Calculated properties

CsPt2In in I-42d by HSE → calculated smallest valence-to-conduction band separation at the same k-point 0.44 eV
half-Heusler ZrPdPb by HSE → calculated smallest valence-to-conduction band separation at the same k-point 1.39 eV